Calculated properties

Task: estimate the r²SCAN result for Mg$_{2}$SbSe (space group R-3m).
Answer: CIE L* 72, CIE a* 1, color parameter b* 26 and CIELAB chroma C* 26

Task: estimate the r²SCAN result for HfNiAl2 (space group Cmcm).
Answer: real part of the relative permittivity at 633 nm 0.98 and imaginary permittivity ε″ at 633 nm 23

Task: estimate the r²SCAN result for TaIr3Ga2 (space group P4/mmm).
Answer: interband part of Im ε(ω) at a photon energy of 0.5 eV 18, interband part of Im ε(ω) at a photon energy of 0.75 eV 12, interband part of Im ε(ω) at a photon energy of 1 eV 9.2, interband part of Im ε(ω) at a photon energy of 1.25 eV 11, interband part of Im ε(ω) at a photon energy of 1.5 eV 15 and interband part of Im ε(ω) at a photon energy of 2 eV 21

Task: estimate the r²SCAN+rVV10 result for K$_{3}$Sm$_{2}$TbTe$_{6}$ (space group C2/m).
Answer: electron effective mass along b 0.41 m_e, effective mass of electrons along the crystallographic a axis 0.41 m_e and conduction-band effective mass normal to the (001) plane 0.72 m_e

Q: What does r²SCAN give for Y$_{2}$Al (space group Pnma)?
A: The mean Bader charge on yttrium atoms is 1.18 e and the mean Bader charge on aluminum atoms is -2.37 e.

Q: What does r²SCAN + spin-orbit coupling give for Ca$_{2}$CdAsP (space group Cmc2$_{1}$)?
A: The SOC-corrected r2SCAN band gap is 1.56 eV.

Task: estimate the r²SCAN shifted to the HSE06 gap result for RaYF$_{5}$ (space group C2/c).
Answer: index of refraction at 589 nm along a principal axis tilted 31° from a 1.55, n(589 nm) at 33° from c 1.56 and refractive index at 589 nm for light polarized along b 1.57

Task: estimate the r²SCAN result for Mg$_{3}$Ir$_{2}$Al$_{7}$ (space group C2/c).
Answer: density of states at the Fermi level with spin-orbit coupling 0.32 per eV per atom and cohesive energy including spin-orbit coupling 4.02 eV per atom

Q: What does r²SCAN+rVV10 give for PdVTe$_{6}$ (space group P-1)?
A: The 5p-projected electron count per Te site in the occupied bands is 4.1 and the occupied Te 5p band centre relative to E$_{F}$ is -3.12 eV.

Task: estimate the HSE06 result for PdCr6S8 (space group R-3).
Answer: computed band gap 0.55 eV

Task: estimate the r²SCAN+rVV10 shifted to the HSE06 gap result for C$_{14}$H$_{8}$Br$_{6}$ (space group P-1).
Answer: static index of refraction (electronic only) 1.94, high-frequency dielectric constant 3.77, n at 589 nm 2.03, long-wavelength refractive-index anisotropy 0.282, birefringence at a wavelength of 589 nm 0.370 and Abbe number V$_{d}$ 13

Task: estimate the r²SCAN result for Y2NiIr4Ga3 (space group P-4m2).
Answer: formation energy -0.68 eV per atom